{"compound": "uncovered (111) face of copper", "system": "surface Cu atom (bonded to 9 Cu, and to Sb of the adsorbate; level with the adsorbate-free surface's top heavy atom; one of 3 alike) beside reacted SbI3 (split into Sb (on Cu) and 3 × I (on Cu)), surface coverage 1.14 nm⁻²", "method": "RPBE ΔSCF on r²SCAN+rVV10 geometries", "remark": "its lab check passed, but had no case like this; other products may be lower", "E_B(Cu 2p3/2) (E_F = 0, calibrated to one experimental line) [eV]": 932.90, "Cu 2p3/2 CLS relative to the substrate component [eV]": 0.08}